[DFT (r2SCAN)] SrMgAg2In2 [P-3m1, No. 164]: near-Fermi-level density of states (DOS, window half-width ≈ 0.2 eV) = 0.395 states/eV per atom
[DFT-PBEsol] Sr3TiFe2O9 [P4/mmm, No. 123]: index of refraction at 589 nm = 2.318, index of refraction at 193 nm = 1.530, 193 nm extinction coefficient = 0.595
[DFT (r2SCAN)] Cu3Au-type ZrIr3, external pressure of 2 GPa: near-Fermi-level density of states (DOS, window half-width ≈ 0.2 eV) = 0.647 states/eV per atom, average electron speed at the Fermi level = 5.340 10⁵ m/s, Hill shear modulus = 169.0 GPa, modulus of elasticity (Hill average) = 426.6 GPa, elastic stiffness c11 = 452.1 GPa, elastic stiffness c12 = 222.8 GPa
[DFT (r2SCAN)] germanium(IV) sulfide [P3121, No. 152] (remark: doubtful): average electron effective mass = 0.57 m0
[mBEEF] Mn4VPtC2 [Immm, No. 71]: near-Fermi-level density of states (DOS, window half-width ≈ 0.2 eV) = 0.996 states/eV per atom
[optPBE-vdW] Nb2CoIrNi8 [P-4m2, No. 115], +1.6% [100] uniaxial strain: calculated bandgap energy = 0.00 eV
[r2SCAN+SOC] AgInGa5 [P4/mmm]: near-Fermi-level density of states (DOS, window half-width ≈ 0.2 eV) = 0.371 states/eV per atom
[hybrid DFT (HSE06)] RbAlSbH [P63mc, No. 186]: compression modulus = 28 GPa
[hybrid DFT (HSE06)] BaIn2B2O7 [Cmcm]: calculated bandgap energy = 4.55 eV
[DFT (LDA)] Nb6GeSb [Pm-3, No. 200] (remark: doubtful: the average over energy may be far from the value at the Fermi level itself, and can even change the other way): near-Fermi-level density of states (DOS, window half-width ≈ 0.2 eV) = 1.183 states/eV per atom
[r2SCAN+D3(BJ)] In3Ga5Se5S3 [P3m1, No. 156], +1.5% (0001) biaxial strain: directionally averaged hole effective mass (harmonic mean) = 0.336 m0, strain energy = 3.742 meV/atom, mean in-plane stress (negative in compression) = 1.629 GPa
[DFT (r2SCAN)] Au2Sb3 [P63/mmc, No. 194]: near-Fermi-level density of states (DOS, window half-width ≈ 0.2 eV) = 0.476 states/eV per atom, elastic stiffness c11 = 83.90 GPa, elastic stiffness c12 = 95.75 GPa, elastic stiffness c13 = 78.64 GPa, elastic stiffness c33 = 88.01 GPa, elastic stiffness c44 = -18.43 GPa
[PBEsol+DMFT] Zr4MoCN4 [Imm2]: largest lasting magnetic moment of any d shell in the paramagnetic regime = 0.216 μ_B, largest instantaneous d-shell moment m_inst = 1.720 μ_B, quasiparticle mass enhancement factor m*/mb = 1.101
[SevenNet-0 (machine-learned potential)] Pb2MgZnTe4 [Pmmm]: lowest zone-center optical phonon frequency (negative if imaginary) = -87.63 cm⁻¹
[DFT-PBEsol] NpAsS [P4/nmm, No. 129], +1.5% (001) biaxial strain: atomic volume = 19.5 A^3/atom
[PET-OMAD-S (machine-learned potential)] orthorhombic beryllium silicon nitride [Pna21, No. 33]: structural energy difference relative to the Pca21 form = -108.2 meV/atom